First-principles data

Compound; Space group; Case; Theory; Remark; Substitution energy [eV]
ZrWMo2S8; P3m1; Bi substituting for Zr, 1 in 4; rev-vdW-DF2; doubtful: it includes the strain energy of another functional's geometry; 6.00